Simulation summary

Nb2Ta3 (R-3m, No. 166), in the Ta3Mo2 lattice
functional: DFT (PBEsol)
lowest optical phonon frequency at Γ (imaginary shown as negative): 123.5 1/cm